[r2SCAN+rVV10 with HSE06 band edges] monoclinic BiTeI (P2_1/m, monoclinic), Te self-interstitial (Te_i) (remark: further charges may be stable): (3+/4+) thermodynamic transition level above the valence band edge = 0.29 eV, (3+/4+) thermodynamic transition level below the conduction band edge = 1.44 eV, (2+/3+) thermodynamic transition level above the valence band edge = 0.33 eV, (2+/3+) thermodynamic transition level below the conduction band edge = 1.40 eV, (1+/2+) thermodynamic transition level above the valence band edge = 0.47 eV, (1+/2+) thermodynamic transition level below the conduction band edge = 1.26 eV
[HSE06] polar orthorhombic HfO2 (Pca2_1, orthorhombic), H–Ta complex (H_i–Ta_Hf) (remark: some electrons of Ta_Hf–H_i(-5) may be the host's own; some electrons of Ta_Hf–H_i(-6) may be the host's own; Ta_Hf–H_i(-6) may not be converged): (6-/5-) thermodynamic transition level above the valence band edge = 5.73 eV, (6-/5-) thermodynamic transition level below the conduction band edge = 0.36 eV
[r2SCAN+rVV10 with HSE06 band edges] triclinic C14H13N5O5 (P-1, triclinic), H vacancy defect (Vac_H), on the 2i (0.32, 0.48, 0.48) site (remark: further charges may be stable): (0/1+) thermodynamic transition level above the valence band edge = 0.85 eV, (0/1+) thermodynamic transition level below the conduction band edge = 1.72 eV
[HSE06] beta-Si3N4 (P6_3/m, hexagonal), O–Mg complex (O_N–Mg_Si) (remark: the host may rearrange around Mg_Si–O_N(-3)): (3-/1-) thermodynamic transition level above the valence band edge = 5.51 eV, (3-/1-) thermodynamic transition level below the conduction band edge = 0.27 eV
[HSE06] Rh2O3 (Pbcn), interstitial Rh: (1-/0) thermodynamic transition level above the valence band edge = 2.50 eV, (1-/0) thermodynamic transition level below the conduction band edge = 0.04 eV
[DD-RSH-CAM] antimonselite (Sb2Se3), Se-on-Sb antisite (Se_Sb), on the 4c site with fractional coordinates (0.03, 0.25, 0.17) (remark: further charges may be stable): (1-/1+) thermodynamic transition level above the valence band edge = 0.49 eV, (1-/1+) thermodynamic transition level below the conduction band edge = 0.89 eV
[HSE06] 3C-SiC, C-site Cl (Cl_C): (2+/3+) thermodynamic transition level above the valence band edge = 1.42 eV, (2+/3+) thermodynamic transition level below the conduction band edge = 0.81 eV, (1+/2+) thermodynamic transition level above the valence band edge = 1.75 eV, (1+/2+) thermodynamic transition level below the conduction band edge = 0.48 eV
[r2SCAN+rVV10 with HSE06 band edges] monoclinic In2Ag2Se3S (C2, monoclinic), In-on-Ag antisite (In_Ag) (remark: further charges may be stable): (1+/2+) thermodynamic transition level above the valence band edge = 1.11 eV, (1+/2+) thermodynamic transition level below the conduction band edge = 0.05 eV, (0/1+) thermodynamic transition level above the valence band edge = 1.15 eV, (0/1+) thermodynamic transition level below the conduction band edge = 0.01 eV
[HSE06] hexagonal Hf2N2Se (P6_3/mmc, hexagonal), Se-on-N antisite (Se_N): (0/1+) thermodynamic transition level above the valence band edge = 1.46 eV, (0/1+) thermodynamic transition level below the conduction band edge = 0.01 eV
[HSE06] cuprite Cu2O, H–Na complex (H_i–Na_Cu) (remark: Na_Cu–H_i(-1) is lower with its parts further apart): (1-/0) thermodynamic transition level above the valence band edge = 1.55 eV, (1-/0) thermodynamic transition level below the conduction band edge = 0.48 eV
[r2SCAN with HSE06 band edges] Y3ONS2 (C2/m), Y vacancy, site 4i at 0.2 0 0.67: (2+/3+) thermodynamic transition level above the valence band edge = 0.48 eV, (2+/3+) thermodynamic transition level below the conduction band edge = 2.75 eV, (1+/2+) thermodynamic transition level above the valence band edge = 0.76 eV, (1+/2+) thermodynamic transition level below the conduction band edge = 2.48 eV, (0/1+) thermodynamic transition level above the valence band edge = 1.37 eV, (0/1+) thermodynamic transition level below the conduction band edge = 1.87 eV
[r2SCAN] C (Fd-3m), Al on C's site: (0/1+) thermodynamic transition level above the valence band edge = -0.12 eV, (1-/0) thermodynamic transition level above the valence band edge = 0.57 eV